DFT results

Calculations on ZrSnGe2O8 in Imm2 with PET-MAD-S 1.6 (machine-learned potential) yield a Voigt–Reuss–Hill shear modulus of 102.3 GPa, a Hill Young's modulus E<sub>H</sub> of 264.1 GPa, a Voigt-Reuss-Hill Poisson ratio ν<sub>VRH</sub> of 0.291, an aggregate compressional wave velocity V<sub>P</sub> of 7.527 km s⁻¹, a polycrystalline transverse sound velocity of 4.088 km s⁻¹ and a θ<sub>D</sub>^el of 612.1 K.
Calculations on AgCaO<sub>2</sub> in #12 with r2SCAN meta-GGA yield a Voigt–Reuss–Hill shear modulus of 47.55 GPa, a Hill Young's modulus E<sub>H</sub> of 124.1 GPa, a max. Γ phonon freq. (computed cell) of 466.0 cm-1, a Voigt-Reuss-Hill Poisson ratio ν<sub>VRH</sub> of 0.305, an aggregate compressional wave velocity V<sub>P</sub> of 5.509 km s⁻¹ and a polycrystalline transverse sound velocity of 2.916 km s⁻¹.
Calculations on H2AlCl5 in P1 with DFT-LDA yield a Voigt–Reuss–Hill shear modulus of 7.46 GPa, a Hill Young's modulus E<sub>H</sub> of 18.56 GPa and a Voigt-Reuss-Hill Poisson ratio ν<sub>VRH</sub> of 0.245.
With DFT (PBEsol), we obtain for Sn<sub>3</sub>Ge<sub>3</sub>S<sub>3</sub>Te<sub>2</sub>Se in #8 a Voigt–Reuss–Hill shear modulus of 27.19 GPa, a Hill Young's modulus E<sub>H</sub> of 67.73 GPa, a max. Γ phonon freq. (computed cell) of 201.5 cm-1, a mixing energy relative to SnGeSTe and SnGeSSe in the R3m structure of 2.981 meV per atom, a Voigt-Reuss-Hill Poisson ratio ν<sub>VRH</sub> of 0.246 and an aggregate compressional wave velocity V<sub>P</sub> of 3.760 km s⁻¹.
Calculations on SrAgAsO4 in Cmcm with MACE-MPA-0+D3(BJ) (machine-learned potential) yield a Voigt–Reuss–Hill shear modulus of 24.17 GPa, a Hill Young's modulus E<sub>H</sub> of 65.85 GPa, a Voigt-Reuss-Hill Poisson ratio ν<sub>VRH</sub> of 0.362, an aggregate compressional wave velocity V<sub>P</sub> of 4.667 km s⁻¹, a polycrystalline transverse sound velocity of 2.169 km s⁻¹ and a θ<sub>D</sub>^el of 292.1 K.
Calculations on RhFe<sub>2</sub>Cr in #139 with MACE-MPA-0 (machine-learned potential) yield a Voigt–Reuss–Hill shear modulus of 85.90 GPa, a Hill Young's modulus E<sub>H</sub> of 216.3 GPa, an elastic stiffness constant C<sub>11</sub> of 216.0 GPa, an elastic stiffness constant C<sub>12</sub> of 102.3 GPa, an elastic stiffness constant C<sub>13</sub> of 121.5 GPa and an elastic stiffness constant C<sub>33</sub> of 224.5 GPa.
Calculations on CuZrHf in #123 with DFT (PBEsol) yield a Voigt–Reuss–Hill shear modulus of 55.56 GPa, a Hill Young's modulus E<sub>H</sub> of 145.2 GPa, an elastic stiffness constant C<sub>11</sub> of 203.7 GPa, an elastic stiffness constant C<sub>12</sub> of 72.74 GPa, an elastic stiffness constant C<sub>13</sub> of 101.0 GPa and an elastic stiffness constant C<sub>33</sub> of 168.2 GPa.
With Stillinger-Weber (force field), we obtain for Hg4ZnS3Se2 in R3m a Voigt–Reuss–Hill shear modulus of 24.61 GPa, a Hill Young's modulus E<sub>H</sub> of 65.66 GPa, an elastic stiffness constant C<sub>11</sub> of 102.6 GPa, an elastic stiffness constant C<sub>12</sub> of 49.88 GPa, an elastic stiffness constant C<sub>13</sub> of 46.05 GPa and an elastic stiffness constant C<sub>33</sub> of 105.2 GPa.